Calculated properties

1. N substitutional at the Se site of freestanding single-layer 2H-WSe2: rev-vdW-DF2 (remark: not checked against measurements) E_f(q = 0), N2 gas and solid Se references 1.03 eV
2. Si substitutional at the Mo site of freestanding single-layer 2H-MoS2: rev-vdW-DF2 (remark: a lower bound, as the guest's own compounds aren't counted; not checked against measurements) E_form of the neutral defect, Mo-rich, Si reference: diamond-structure bulk 4.21 eV, E_form of the neutral defect, S-rich, Si reference: diamond-structure bulk 1.53 eV
3. an adatom of C on free-standing monolayer 2H-MoTe2: r2SCAN+rVV10 (remark: the same atoms are lower as another defect; not checked against measurements) formation energy when neutral (from graphite) 4.73 eV
4. vanadium on S's site in free-standing monolayer 2H-WS2: r2SCAN+rVV10 (remark: not checked against measurements) neutral defect formation energy referenced to bcc V and α-S 4.17 eV
5. interstitial H inside the layer in free-standing monolayer 2H-MoSe2: r2SCAN+rVV10 (remark: not checked against measurements) defect formation energy in the neutral charge state, with the chemical potential set by H2 gas 1.27 eV